Simulation summary

Calculations on gold at a substitutional site in Si (elemental silicon) (charge +1, spin 1, about Cs symmetry, nucleus: Si with 3 Si at 2.34 to 2.35 Å and 1 Au at 2.44 Å, 2.44 Å from the atom with the most spin) with DD-PBE0 on HSE06 geometries (remark: the ground state is unsure) yield a net spin on the atom (in its Voronoi cell) of 0.253 electrons.